rhombohedral Ag3TeF (space group R3, no. 146)
functional: r2SCAN
remark: without LO-TO splitting
ω_max(Γ): 271 cm-1

trigonal Ca2BaBr6 (space group P-31m, no. 162), -1.2% uniaxial strain along [0001]
functional: r2SCAN
remark: without LO-TO splitting
ω_max(Γ): 208 cm-1

tetragonal GaAuNi2 (space group P4/mmm, no. 123)
functional: SevenNet-0 (machine-learned potential)
remark: without LO-TO splitting
ω_max(Γ): 211 cm-1

Hf2TiS6 (space group P-3m1), +2% biaxial strain in the (0001) plane, other dimensions held
functional: rVV10
remark: without LO-TO splitting
ω_max(Γ): 317 cm-1

Cs2AuCl (space group R-3m)
functional: SevenNet-0 (machine-learned potential)
remark: without LO-TO splitting
ω_max(Γ): 74 cm-1

rhombohedral Zn3HgSTe3 (space group R3m, no. 160)
functional: PET-OMAD-S+D3(BJ) (machine-learned potential)
remark: without LO-TO splitting
ω_max(Γ): 315 cm-1

CoB (space group P63/mmc), on the lattice of PtB
functional: HSE06
remark: without LO-TO splitting
ω_max(Γ): 801 cm-1

orthorhombic Nb3B4 (space group Immm, no. 71), -2.4% biaxial strain in the (100) plane
functional: MACE-MPA-0 (machine-learned potential)
remark: without LO-TO splitting
ω_max(Γ): 815 cm-1

monoclinic Y5Ge2O12 (space group C2/m, no. 12)
functional: r2SCAN
remark: without LO-TO splitting
ω_max(Γ): 684 cm-1

hexagonal PdO2 (palladium(IV) oxide) (space group P63mc, no. 186), +1.5% biaxial strain in the (0001) plane
functional: rev-vdW-DF2
remark: without LO-TO splitting
ω_max(Γ): 569 cm-1

NiAs-type titanium monosulphide, -2.4% uniaxial strain along [1-100]
functional: HSE06
remark: without LO-TO splitting
ω_max(Γ): 358 cm-1

monoclinic AlGaS2Se (space group Cm, no. 8), -0.5% biaxial strain in the (100) plane
functional: PBEsol
remark: without LO-TO splitting
ω_max(Γ): 488 cm-1

rhombohedral ZrCaN2 (space group R-3m, no. 166), at 8 GPa
functional: SevenNet-0 (machine-learned potential)
remark: without LO-TO splitting
ω_max(Γ): 592 cm-1

tetragonal RuNiZr4 (space group I422, no. 97)
functional: MACE-MPA-0 (machine-learned potential)
remark: without LO-TO splitting
ω_max(Γ): 200 cm-1

monoclinic Ta5Ti (space group C2/m, no. 12)
functional: PBEsol
remark: without LO-TO splitting
ω_max(Γ): 187 cm-1

Cd5S2SeTe2 (space group R3m)
functional: PBEsol
remark: without LO-TO splitting
ω_max(Γ): 282 cm-1